Computed values

With DFT-r2SCAN, we obtain for SnAu10Sr (Pmmm) an average imaginary part of the interband relative permittivity (800–2500 nm) of 44.
With DFT-r2SCAN, we obtain for SnCuP (P-6m2) an average imaginary part of the interband relative permittivity (800–2500 nm) of 6.4.
Calculations on Sr2NiAgSn4 (Amm2) with DFT-r2SCAN yield an average imaginary part of the interband relative permittivity (800–2500 nm) of 22.
With DFT-r2SCAN, we obtain for AlRuZr (Pnma) an average imaginary part of the interband relative permittivity (800–2500 nm) of 45.
Calculations on In3Zn4MgCa2 (P-4m2) with DFT-r2SCAN yield an average imaginary part of the interband relative permittivity (800–2500 nm) of 22.
With DFT-r2SCAN, we obtain for AgPd4Te (P2_1/m) an average imaginary part of the interband relative permittivity (800–2500 nm) of 40.
Calculations on Ca2PtSi2 (C2/m) with DFT-r2SCAN yield an average imaginary part of the interband relative permittivity (800–2500 nm) of 18.
With DFT-r2SCAN, we obtain for InTa4C3 (P6_3/mmc) an average imaginary part of the interband relative permittivity (800–2500 nm) of 23.
Calculations on RhIr2 (Immm) with DFT-r2SCAN yield an average imaginary part of the interband relative permittivity (800–2500 nm) of 74.
Calculations on AgPd5S (P4/mmm) with DFT-r2SCAN yield an average imaginary part of the interband relative permittivity (800–2500 nm) of 42.
Calculations on As3Se4 (C2/m) with r²SCAN+rVV10 yield an average imaginary part of the interband relative permittivity (800–2500 nm) of 40.
Calculations on Rh2CuO4 (I4_1/amd) with DFT-r2SCAN yield an average imaginary part of the interband relative permittivity (800–2500 nm) of 6.2.